Computed values

According to r2SCAN+rVV10, a 2D sheet of Sb3InGa2Se6Te3 (remark: doubtful: it includes the strain energy of another functional's geometry) has an energy of mixing from SbGaSe2Te and SbInSe2Te as such sheets of -1.967 meV/atom.